BaMgPt2In (#119), Pt-site Ni (Ni_Pt), 25% Ni
functional: HSE
density of states within about 0.4 eV of the Fermi level: 0.426 states/eV per atom

Ti6MoCo5 (#12), Co-site Al (Al_Co) (site 2 of 3), 1 in 15
functional: GGA-PBEsol
density of states within about 0.4 eV of the Fermi level: 0.919 states/eV per atom
spin polarisation near the Fermi level: 8.84 %
net spin moment of the cell: 4.965 μB
largest spin moment on one atom: 0.667 μB

Sn2CdS3 (#139)
functional: optB86b-vdW
density of states within about 0.4 eV of the Fermi level: 0.080 states/eV per atom

Au2CuSn3 (#11), Cu-site Pt (Pt_Cu), 1 in 4
functional: HSE
density of states within about 0.4 eV of the Fermi level: 0.297 states/eV per atom

BaCuSn (#194)
functional: GGA-PBEsol
density of states within about 0.4 eV of the Fermi level: 0.735 states/eV per atom

PdHF6 (C2/m), neutral F vacancy (2-fold site), 32-atom cell
functional: rev-vdW-DF2
density of states within about 0.4 eV of the Fermi level: 0.670 states/eV per atom

AlGa3Sn4Te4 (#6)
functional: rVV10
density of states within about 0.4 eV of the Fermi level: 0.173 states/eV per atom
shear modulus (Hill average): 12.86 GPa
Young's modulus (Hill average): 33.36 GPa
highest zone-centre vibration of the computed cell: 303.8 cm⁻¹
energy of mixing from GaSnTe and AlSnTe in the R-3m structure: -1.819 meV/atom
Poisson's ratio (Hill average): 0.298

V3CrFe10 (#38)
functional: GGA-PBEsol
density of states within about 0.4 eV of the Fermi level: 0.774 states/eV per atom
spin polarisation near the Fermi level: 21.10 %
largest spin moment on one atom: 2.477 μB
energy of mixing from Cr2Fe5 and V2Fe5 in the I4/mmm structure: -11.25 meV/atom